Computed values

formula & space group & system & method & work function [eV] \\
\hline
IrNiSi2 & Pmm2 & (110) surface, 6.7 Å film & DFT (LDA) & 5.0 \\